{"compound": "Si–Ge bond-breaking reaction in the etching of SiGe by aqueous OH⁻ with N(CH₃)₄⁺, modeled by the SiH(OH)₂-GeH₃ cluster", "system": "microsolvated by 3 additional H2O, c(preassociated etchant) = 1 mol/L, associative path", "method": "r2SCAN-D4/SMD//B3LYP-D4", "remark": "this method missed its lab check; ωB97M-V's barriers for Ge and SiGe are far above those from measured etch rates", "Gibbs energy of activation at 25 °C taken as the largest increase from the reactants or any preceding minimum [kJ mol⁻¹]": 46.7, "log10 of the pseudo-first-order Eyring rate constant per bond in s⁻¹ at 25 °C and 1 mol/L preassociated etchant": 4.6}